Simulation summary

Calculations on ZrVC2 (space group R-3m, rhombohedral) with DFT-PBE yield an electronic DOS in a window of about ±0.2 eV centered on the Fermi energy of 0.461 states/eV per atom and an average vF of 3.887 10⁵ m/s.
Calculations on SiGe (space group Cm) (+3% uniaxial strain along [100]) with PET-OMat-S (machine-learned potential) yield a strain energy per atom of 7.744 meV per atom and an axial stress under uniaxial loading (tensile positive) of 3.722 GPa.
With DFT-PBE, we obtain for RhIrO4 (space group Cmmm) a lowest ω_opt(Γ) (< 0 if imaginary) of 121.0 cm⁻¹.
With HSE06@PBE, we obtain for MgZnIn4O8 (space group F-43m) (-3% biaxial strain in the (001) plane) a computed minimum direct band gap of 2.980 eV.
With DFT (LDA), we obtain for ordered Ta0.5Nb0.5C (space group Pmm2, orthorhombic) (remark: doubtful: it includes the strain energy of another functional's geometry) a relative energy vs. P-6m2 ordering of 0.051 meV per atom.
Calculations on WMoS2Se2 (space group P-6m2) (+2.4% biaxial strain in the (0001) plane) with PBE+D3(BJ) yield a lattice strain perpendicular to the (0001) planes of -0.824 %.
With DFT-PBEsol, we obtain for GeInSbSe4 (space group I-4m2, tetragonal) (on the lattice of GeBiSbSe4) (remark: doubtful) an electronic DOS in a window of about ±0.2 eV centered on the Fermi energy of 0.243 states/eV per atom.
With PW91, we obtain for a two-dimensional structure of HgCl2 a computed band gap of 2.50 eV.